{"formula": "MgHf2Ni9", "sg": "No. 123", "xc": "DFT-r2SCAN", "energy of formation [eV/atom]": -0.35}
{"formula": "Co4Rh", "sg": "No. 87", "case": "(210) surface plane", "xc": "DFT-r2SCAN", "surface energy [J/m2]": 2.48}
{"formula": "Nb2PdTe6", "sg": "No. 12", "xc": "rev-vdW-DF2", "density [g/cm³]": 7.27, "energy above competing phases [meV/atom]": 20, "states at Fermi level [per eV per atom]": 0.24}
{"formula": "Ti4WC5", "sg": "R-3m", "xc": "DFT-r2SCAN", "bulk modulus [GPa]": 287}